crystal; theory; near-Fermi-level density of states (DOS, window half-width ≈ 0.2 eV) [states/eV per atom]; Fermi velocity averaged over the Fermi surface [10⁵ m/s]; Hill shear modulus [GPa]; Hill-averaged Young's modulus [GPa]; elastic stiffness constant C11 [GPa]; elastic stiffness constant C12 [GPa]; expt.
rock-salt TiN; LDA; 0.394; 7.426; 209.2; 515.1; 684.5; 136.5; shear modulus 173 GPa (Brillouin scattering), Young's modulus 350 GPa, C11 631 GPa (cubic), C12 165 GPa (cubic)